DFT results

Te2PtS6 (space group C2/m); HSE06+D3; shortest distance from Pt to its first shell of neighbours 2.350 Å; longest distance from Pt to its first shell of neighbours 2.372 Å
Pt5 Yb1 (space group No. 8); GGA-PBEsol; shortest distance from Pt to its first shell of neighbours 2.616 Å; longest distance from Pt to its first shell of neighbours 3.298 Å